DFT results

crystal  system  method  shortest zirconium–fluorine distance [Å]  Zr–P separation [Å]
gaseous ZrF4(PH3)⁻  doublet, in loosely held pieces, anion of: tetrafluoro(phosphine)zirconium  ωB97X-D3(BJ)  1.992  4.442